Simulation summary

| Formula | Symmetry | Method | Bulk modulus [GPa] |
|---|---|---|---|
| YFe5B2 | P4/mmm, tetragonal | r2SCAN | 132 |
| InGaTe | P21/m | r2SCAN | 31 |
| CdGe2O5 | P-1, triclinic | r2SCAN+rVV10 | 150 |
| ThCuPO | P4/nmm, tetragonal | r2SCAN+rVV10 | 150 |
| dichromium boride | I4/mcm, tetragonal | PBEsol | 315 |
| CuGePTe | R3m | r2SCAN+rVV10 | 70 |
| Sr2Eu2In2N | I41/amd, tetragonal | r2SCAN+rVV10 | 41 |
| HgGaSbTe | R3m, rhombohedral | r2SCAN | 46 |